Simulation summary

Crystal	Case	Functional	Remark	Result
elementary step MoOBr3* + * → MoBr3* + O* on Mo(321)	-	rev-vdW-DF2	this method missed its lab check; further bonds break past the saddle; the top lies below the separated reactants or products	activation energy (Ea) relative to the adsorbed reactant state 0.25 eV
reaction Ru(Me-amd)2(CO)2* → Ru(Me-amd)(CO)2* + Me-amd* on Ru(10-15)	Me-amd: N,N'-dimethylacetamidinate	RPBE//rev-vdW-DF2	-	activation energy (Ea) relative to the adsorbed reactant state 0.04 eV; Ea,app (from the gas-phase reactant) -1.84 eV